Calculated properties

tetragonal (P42/nmc) ZrO2 with uncompensated vacancies on 1.56% of the O sites, stress-free, Zr32O63 cell / r²SCAN+rVV10 / mean Born effective charge on Zr atoms: 5.41 e / mean Born effective charge on O atoms: -2.75 e